| formula | symmetry | system | method | remark | classical barrier for hole capture at charge state -1 (configuration-coordinate diagram) [eV] |
|---|---|---|---|---|---|
| monoclinic HfO2 | P21/c | Ru on Hf's site, net spin 2 μB at charge 0 and 1 μB at charge -1 | HISS | the host also self-traps holes; from an extrapolated curve; such barriers missed their lab check, and real ones can be far lower | 1.39 |